DFT results

When Sc₆Cu₅Ge (Immm) is calculated with DFT-r2SCAN, the density of states at the Fermi level is 0.62 per eV per atom.

When Ba₂TiSe₅ (P2₁/c) is calculated with r2SCAN+rVV10, the minimum titanium–selenium bond distance d_min is 2.36 angstrom, the minimum Se–Se interatomic distance is 2.43 angstrom and the minimum barium–selenium bond distance d_min is 3.25 angstrom.

We ran DFT-r2SCAN on Mg₂Pd₄Ga₃ (C2/m) and found that its formation energy from the elements is -0.65 eV atom⁻¹.

When SrAgF4 (C2/m) is calculated with DFT-r2SCAN, the formation energy from the elements is -2.77 eV atom⁻¹.

When Th₂Tl (I4/mcm) is calculated with DFT-r2SCAN (remark: metallic, and in good metals electrons carry most of the heat), the electronic heat conductivity λ_e at 300 K by the Wiedemann–Franz–Lorenz law is 16 W/m-K, the K/μ is 2.51, the v_l is 3.02 km s⁻¹, the speed of sound (transverse waves) is 1.54 km s⁻¹, the Debye sound velocity v_D is 1.73 km s⁻¹, the T_D is 163 K and the κ_min is 0.34 W/m-K.

We ran r2SCAN+U on Fe₇(P₆TeO₂₄)(PO₄)₆ (P1) and found that its main component V_zz of the EFG tensor at Te is 4.90 ×10²¹ V/m² and its asymmetry parameter η of the Te EFG tensor is 0.93.

When Tl₂AgTaS₄ (P2₁/c) is calculated with DFT-HSE06, the computed minimum direct energy gap is 2.82 eV, the computed fundamental gap including spin–orbit effects is 2.74 eV and the computed E_g^dir (with SOC) is 2.76 eV.

We ran r2SCAN+rVV10 on Y₆AsTe₂Se₃ (C2/m) and found that its real part of the dielectric function at 633 nm is -1.6 and its ε_2 at 633 nm is 3.9.

We ran DFT-r2SCAN on CsRbSbF5 (Cmcm) and found that its minimum antimony–fluorine bond distance d_min is 1.96 angstrom, its minimum cesium–fluorine bond distance d_min is 2.92 angstrom and its minimum rubidium–fluorine bond distance d_min is 2.98 angstrom.

When LaPdGa3Ge (I4mm) is calculated with DFT-r2SCAN, the real part of the dielectric function at 633 nm is 3.3 and the ε_2 at 633 nm is 22.

When K2Ca2BiSb (P4mm) is calculated with r2SCAN shifted to the HSE06 gap+SOC, the zero-frequency electronic refractive index is 2.57, the high-frequency dielectric constant is 6.61, the index of refraction n for 589 nm light is 3.27, the birefringence in the long-wavelength limit is 0.042, the birefringence at 589 nm is 0.056 and the direct absorption onset at α = 1 μm⁻¹ is 1.70 eV.

When Ti₅Mo (P4/mmm) is calculated with DFT-r2SCAN, the minimum titanium–molybdenum bond distance d_min is 2.69 angstrom and the minimum Ti–Ti interatomic distance is 2.86 angstrom.

We ran r2SCAN+SOC on C₁₀H₁₄N₂O₆ (C2) and found that its r2SCAN band gap with spin-orbit coupling is 3.58 eV.

We ran r2SCAN+U+rVV10 on MnGe₃I₈ (R-3m) and found that its mean-field critical temperature is 2.8 K and its asymptotic Curie temperature is -8.2 K.

We ran r2SCAN+U on Sr₂ScMoO₆ (P-1) and found that its distance to the convex hull is 0.0 meV/atom and its theoretical density is 5.30 g/cm3.

When BaZnCrF₇ (P2₁/c) is calculated with r2SCAN+U shifted to the HSE06 gap, the refractive index for 589 nm light polarised at an angle of 32° to the a-axis is 1.56, the index of refraction along b at a wavelength of 589 nm is 1.57 and the principal refractive index at 589 nm (axis inclined 35° to c) is 1.57.